Simulation summary

1. thermal ALD of TiSi2 on Si-terminated C54 TiSi2(111) using Ti(CH3)Cl3 followed by SiH3N(CH3)2, doses: 10 Pa for 2 s then 100 Pa for 10 s, with 5 s purges: a mean-field microkinetic model on rev-vdW-DF2 (worse than guessing on published processes) (remark: this model missed its lab check; the model has no sink for the precursor's carbon, so any that stays limits growth; saturation is unsure, as dense layers rebuild the surface; no growth of TiSi2, with solid C favoured; that may be false, as this functional puts deposition too far uphill) net growth per cycle of silicon at a deposition temperature of 400 °C 0.00 atoms/nm², net growth per cycle of titanium at a deposition temperature of 400 °C 0.00 atoms/nm²
2. three-step thermal ALD of WSi2 with WO2Cl2, SiHCl3 and H2 pulses, in that order, on Si-terminated tetragonal WSi2(112), doses: 10 Pa for 2 s then 100 Pa for 10 s then 100 Pa for 10 s, with 5 s purges: a mean-field microkinetic model on r2SCAN+rVV10//rev-vdW-DF2 (worse than guessing on published processes) (remark: this model missed its lab check; some by-products' volatility is assumed; saturation is unsure, as dense layers rebuild the surface; no growth of WSi2, with solid SiO2 favoured; that may be false, as this functional puts deposition too far uphill) net growth per cycle of silicon at a deposition temperature of 100 °C 0.00 atoms/nm², net growth per cycle of tungsten at a deposition temperature of 100 °C 0.00 atoms/nm², net growth per cycle of silicon at a deposition temperature of 200 °C 0.00 atoms/nm², net growth per cycle of tungsten at a deposition temperature of 200 °C 0.00 atoms/nm², net growth per cycle of silicon at a deposition temperature of 300 °C 0.00 atoms/nm², net growth per cycle of tungsten at a deposition temperature of 300 °C 0.00 atoms/nm²